First-principles data

Formula & Space group & Method & Imaginary part of the interband dielectric function at 3 eV & Imaginary part of the interband dielectric function at 5 eV \\
\hline
WPt$_{2}$Ag & P4/mmm & DFT-r2SCAN & 20 & 10 \\